Computed values

| Compound | Case | Functional | Remark | Shift of the top interface's electron barrier from the stoichiometric interface's [eV] |
|---|---|---|---|---|
| (001)-oriented polar orthorhombic Hf0.5Zr0.5O2 (space group Pca2_1) between short-circuited nitrogen-terminated TiN(111) electrodes | 8 cation layers thick, ordered alloy, rock-salt TiN strained to match the film, abrupt interfaces, single domain, polarization referenced to cubic fluorite, 1/2 extra O per outermost cation at the top interface, polarization pointing toward that interface | TASK on r²SCAN+rVV10 geometries | not checked against measurements; an electrode reconstructed; an electrode reconstructed in the reference capacitor | -1.66 |